Simulation summary

At the HSE06 level, the Co-Pt-Cu-Al compound CoPtCu2Al4 (No. 99) shows a density of states within about 0.2 eV of the Fermi energy of 0.236 states/eV per atom, a near-EF spin polarization of -19.26 % and a largest atomic spin magnetic moment of 1.298 μ_B.